formula	system	functional	result
tetragonal rutile tin dioxide	temperature: 600, doping: 21	a constant relaxation time in r2SCAN with spin-orbit coupling	Seebeck coefficient at 600 K and a hole concentration of 10²¹ cm⁻³ in the constant relaxation time approximation 100.6 μV K⁻¹
chalcopyrite CuBS2	temperature: 600, bands: hse06, doping: 21	Boltzmann transport at a constant relaxation time (r2SCAN's bands fitted to HSE06's, with spin-orbit coupling)	Seebeck coefficient at 600 K and a hole concentration of 10²¹ cm⁻³ in the constant relaxation time approximation 156 μV K⁻¹; m*_cond (p = 10²¹ cm⁻³, T = 600 K) 1.33 mₑ; p-type Fermi surface complexity factor N_v*K* (10²¹ cm⁻³, 600 K) 3.8; peak thermoelectric power factor (PF) for holes at 600 K with a constant relaxation time of 10 fs 51.4 μW/(cm K²); p-type PF_max (best axis, 600 K, τ = 10 fs) 56.4 μW/(cm K²); peak σS² along the most favourable axis relative to σS² along the least favourable axis at equal p-type doping (600 K) 1.4